Computed values

compound  case  theory  remark  result
α-cristobalite SiO2(101) with 4.9 Q³ silanols/nm²  O atom (in Cl3H2HfO3Ti; bonded to H and Hf; accepting an H bond from O) of the adsorbed product of the step Hf-O-H* + TiCl4 → Hf-O-TiCl3* + HCl (earlier: HfCl4 binds at O-H and loses Cl as HCl, then H2O replaces the grafted group's Cl with OH, releasing HCl (three times)), at a coverage of 0.61/nm²  r2SCAN on r2SCAN+rVV10 geometries  the product may have lower forms  ground-state q_Bader(O) -1.28 e; atoms-in-molecules (AIM) charge on O with the core vacancy present and its charge counted -0.85 e; extra electrons in the adsorbate's Bader volumes with the core hole relative to the ground state (overestimate of charge transfer) 0.16
baddeleyite-type HfO2  complex formed by an interstitial nitrogen atom and an interstitial nitrogen atom, charge +2, on the O site with 3 Hf at 2.04 to 2.14 Å, atom: O with 1 N at 1.31 Å and 3 Hf at 2.12 to 2.72 Å, 1.3 Å from the defect  r2SCAN  -  O Bader charge q (ground state) -0.77 e; change in O Bader charge relative to the perfect crystal 0.52 e
alpha-Al2O3  sulfur-on-oxygen substitution, charge 0, atom: O with 4 Al at 1.80 to 2.04 Å, 3.8 Å from the defect  r2SCAN  -  O Bader charge q (ground state) -1.68 e; change in O Bader charge relative to the perfect crystal -0.01 e